DFT-PBEsol gives Ag3Cu3Sn2 (R3m) an E_form of 0.10 eV atom⁻¹. DFT (LDA) predicts that AgAlTe2 (Amm2) has an E_form of -0.12 eV atom⁻¹.